compound  symmetry  case  method  remark  result
K4Ag2AsBi  Amm2  -1.5% biaxial strain in the (001) plane  PET-MAD-S 1.6+D3(BJ) (machine-learned potential)  -  energy relative to the unstrained structure 1.523 meV atom⁻¹; mean in-plane stress (negative in compression) -0.534 GPa
CaF2-type CoSi2  -  biaxial ε∥ = +0.8%, (001) plane  r²SCAN  -  mean density of states in a window of roughly ±0.2 eV centred on EF 0.324 states/eV per atom; mean Fermi velocity ⟨vF⟩ 7.775 10⁵ m/s; energy relative to the unstrained structure 1.082 meV atom⁻¹; mean in-plane stress (negative in compression) 1.763 GPa
inverse spinel MgGa2O4  Imma  -  GGA-PBE  doubtful  harmonic average of the effective mass of holes over crystal directions 0.839 m0
tetragonal EuSn3  P4/mmm  -  WC  -  magnetic moment per atom 0.0 μB per atom
Si3CGe2  P3m1  -  TPSS  -  mean density of states in a window of roughly ±0.2 eV centred on EF 0.128 states/eV per atom
monoclinic NbTa2Si6  C2/m  -  GGA-PBE  -  mean Ta-site bond distance (CN = 10) 2.710 angstrom
rhombohedral Si2CGe  R3m  -  GGA-PBE  -  length of lattice vector a 3.458 angstrom; c lattice constant 17.86 angstrom; theoretical density 3.793 g/cc; average nearest-neighbor distance ⟨dNN⟩ 2.045 angstrom; distance from carbon to the closest atom in its first coordination shell 1.915 angstrom; first-shell C bond distance (max.) 2.068 angstrom
GeSiO4  P21  -  r2SCAN+D3(BJ)  -  CBM effective mass 0.55 m0